Computed values

When PdNi2In (P4/mmm) is calculated with PBEsol+SOC, the density of states N(E) averaged over approximately E_F ± 0.2 eV is 1.023 states/eV per atom, the largest local spin magnetic moment μ_spin is 0.271 μB and the maximum absolute local orbital moment is 0.026 μB.
When Cr4Mo2V3 (No. 164) (10 GPa) is calculated with DFT (PBEsol), the density of states N(E) averaged over approximately E_F ± 0.2 eV is 0.546 states/eV per atom.
When PbBePSb (No. 9) is calculated with SCAN, the density of states N(E) averaged over approximately E_F ± 0.2 eV is 0.089 states/eV per atom.
We ran DFT (PBEsol) on Ga2GeO (No. 122) (at the lattice parameters of Al2GeO) (remark: doubtful: the average over energy may be far from the value at the Fermi level itself, and can even change the other way) and found that its density of states N(E) averaged over approximately E_F ± 0.2 eV is 0.055 states/eV per atom.
When Al3AgNiPtZr3 (No. 174) is calculated with LDA (VWN), the density of states N(E) averaged over approximately E_F ± 0.2 eV is 0.635 states/eV per atom.
When ordered Ti0.5Hf0.5N (No. 166) (8 GPa) is calculated with TM, the density of states N(E) averaged over approximately E_F ± 0.2 eV is 0.380 states/eV per atom and the average band velocity magnitude at E_F is 6.727 10⁵ m/s.
When MnAu4In3 (I4/mmm) is calculated with DFT (PBEsol), the density of states N(E) averaged over approximately E_F ± 0.2 eV is 0.367 states/eV per atom, the spin polarization near the Fermi level is -25.84 %, the largest local spin magnetic moment μ_spin is 3.826 μB, the magnetocrystalline anisotropy per atom (positive favours an easy axis over an easy plane) is -0.049 meV per atom, the K_u is -0.427 MJ/m³ and the orbital moment m_orb of the most strongly magnetic element is -0.025 μB.
When MgCu4Sn-type Ni4LaMg ((001) in-plane biaxial strain of +3%) is calculated with r2SCAN meta-GGA, the density of states N(E) averaged over approximately E_F ± 0.2 eV is 0.924 states/eV per atom, the E(ε) − E(0) is 11.33 meV per atom and the direction-averaged in-plane stress σ_ip (positive for tension) is 4.088 GPa.
We ran HSE06 hybrid DFT on InSbTe2 (No. 160) and found that its density of states N(E) averaged over approximately E_F ± 0.2 eV is 0.035 states/eV per atom.
We ran r2SCAN meta-GGA on V3Nb7 (C2/m) and found that its density of states N(E) averaged over approximately E_F ± 0.2 eV is 1.475 states/eV per atom.
When CoNbTaTi (No. 216) (at the lattice parameters of TiTaMoCo) is calculated with HSE06 hybrid DFT, the density of states N(E) averaged over approximately E_F ± 0.2 eV is 0.788 states/eV per atom, the spin polarization near the Fermi level is 1.01 % and the largest local spin magnetic moment μ_spin is 1.587 μB.
We ran r2SCAN meta-GGA on CuAg2Li3 (No. 38) ((001) in-plane biaxial strain of -3%) and found that its density of states N(E) averaged over approximately E_F ± 0.2 eV is 0.302 states/eV per atom and its direction-averaged in-plane stress σ_ip (positive for tension) is -2.606 GPa.
When ZnAuNi2 (No. 139) ((001) in-plane biaxial strain of -2.25%) is calculated with DFT-LDA (remark: doubtful: the average over energy may be far from the value at the Fermi level itself, and can even change the other way), the density of states N(E) averaged over approximately E_F ± 0.2 eV is 0.906 states/eV per atom.
We ran r2SCAN meta-GGA on As4Te3 (No. 166) and found that its density of states N(E) averaged over approximately E_F ± 0.2 eV is 0.085 states/eV per atom.
We ran DFT-LDA on MoNb6 (No. 148) and found that its density of states N(E) averaged over approximately E_F ± 0.2 eV is 1.221 states/eV per atom.
We ran HSE06 hybrid DFT on ZrV5Cr2 (I4/mmm) and found that its density of states N(E) averaged over approximately E_F ± 0.2 eV is 1.189 states/eV per atom.
When Al3Pd4La2Si (No. 115) ((100) biaxial strain, ε_∥ = +2.4%, ε_⊥ = 0) is calculated with HSE06 hybrid DFT (remark: doubtful), the density of states N(E) averaged over approximately E_F ± 0.2 eV is 0.484 states/eV per atom.
When MAX-phase GaV2C is calculated with AM05, the density of states N(E) averaged over approximately E_F ± 0.2 eV is 0.564 states/eV per atom.
We ran SCAN+rVV10 on Al3Rh5 (No. 65) ((001) in-plane biaxial strain of -0.5%) and found that its density of states N(E) averaged over approximately E_F ± 0.2 eV is 0.511 states/eV per atom.
When ordered Hf0.5Zr0.5Fe2 (No. 216) (uniaxial strain ∥ [001]: -1%) is calculated with DFT (PBEsol), the density of states N(E) averaged over approximately E_F ± 0.2 eV is 0.878 states/eV per atom, the spin polarization near the Fermi level is -16.52 %, the largest local spin magnetic moment μ_spin is 1.688 μB, the magnetocrystalline anisotropy per atom (positive favours an easy axis over an easy plane) is -0.010 meV per atom, the K_u is -0.116 MJ/m³ and the orbital moment m_orb of the most strongly magnetic element is 0.050 μB.
When NiCoMoSi6 (No. 44) is calculated with r2SCAN+rVV10, the density of states N(E) averaged over approximately E_F ± 0.2 eV is 0.268 states/eV per atom.
When Zr4Hg (C2/m) is calculated with r2SCAN meta-GGA, the density of states N(E) averaged over approximately E_F ± 0.2 eV is 0.968 states/eV per atom.
When Ru2BaSiP (No. 107) is calculated with r2SCAN+SOC, the density of states N(E) averaged over approximately E_F ± 0.2 eV is 0.407 states/eV per atom.
We ran r2SCAN+rVV10 on PtHf3 (No. 223) and found that its density of states N(E) averaged over approximately E_F ± 0.2 eV is 1.056 states/eV per atom.
We ran r2SCAN meta-GGA on Al6Nb (No. 12) (uniaxial strain ∥ [001]: -1.6%) and found that its density of states N(E) averaged over approximately E_F ± 0.2 eV is 0.467 states/eV per atom, its E(ε) − E(0) is 2.445 meV per atom and its σ_uniaxial (tensile > 0) is -2.779 GPa.
We ran HSE06 hybrid DFT on Ba4Pt (Pm-3m) (+1.5% biaxial strain in the (001) plane, other dimensions held) and found that its density of states N(E) averaged over approximately E_F ± 0.2 eV is 0.748 states/eV per atom, its E(ε) − E(0) is 2.623 meV per atom and its direction-averaged in-plane stress σ_ip (positive for tension) is 0.560 GPa.
We ran BLYP on GaAu2 (No. 225) and found that its density of states N(E) averaged over approximately E_F ± 0.2 eV is 0.393 states/eV per atom, its average band velocity magnitude at E_F is 11.27 10⁵ m/s, its elastic modulus C11 is 78.69 GPa, its elastic modulus C12 is 78.71 GPa and its elastic modulus C44 is 8.92 GPa.
We ran rVV10 on V2FeTeSe5 (No. 8) and found that its density of states N(E) averaged over approximately E_F ± 0.2 eV is 0.461 states/eV per atom, its spin polarization near the Fermi level is -32.54 % and its largest local spin magnetic moment μ_spin is 2.310 μB.
When Ru6CoNi3 (P4mm) (-1.2% biaxial strain in the (001) plane) is calculated with DFT (PBEsol), the density of states N(E) averaged over approximately E_F ± 0.2 eV is 1.340 states/eV per atom, the spin polarization near the Fermi level is -4.43 %, the E(ε) − E(0) is 4.614 meV per atom and the direction-averaged in-plane stress σ_ip (positive for tension) is -5.162 GPa.
When Sr2Pd4As3Sb (P-4m2) is calculated with HSE06 hybrid DFT, the density of states N(E) averaged over approximately E_F ± 0.2 eV is 0.406 states/eV per atom.
We ran optB88-vdW on La4SbP2Te (No. 10) and found that its density of states N(E) averaged over approximately E_F ± 0.2 eV is 0.352 states/eV per atom.
We ran DFT (PBEsol) on ZnCo2W (No. 123) ((001) biaxial strain, ε_∥ = -2.4%, ε_⊥ = 0) and found that its density of states N(E) averaged over approximately E_F ± 0.2 eV is 0.692 states/eV per atom, its average band velocity magnitude at E_F is 4.104 10⁵ m/s, its E(ε) − E(0) is 24.85 meV per atom and its direction-averaged in-plane stress σ_ip (positive for tension) is -14.63 GPa.